* TiSi (titanium silicide) in Pnma, #62, manganese in an interstitial position: PBEsol on r²SCAN geometries (remark: not checked against measurements) Mn defect formation energy (reference: elemental bulk Mn) 2.70 eV